Compound & Space group & Case & Theory & Calculated smallest direct gap [eV] & experiment \\
\hline
A-type Y$_{2}$O$_{3}$ & P$\bar{3}$m1, no. 164 & +1.5% shear strain between [11-20] and [0001] & GGA-PBEsol & 4.522 & unstrained Y2O3 (cubic, Ia-3): band gap 5.6 eV \\